compound	case	functional	remark	shortest I-Si distance (adsorbate I, surface Si) [Å]
atomic I adsorbed on Si-terminated MnP-type RhSi(011) (axes b < a < c) precovered with 12.6 Si per nm²	1.58 nm² cell	rev-vdW-DF2	the search may have missed a lower arrangement of the layer	2.52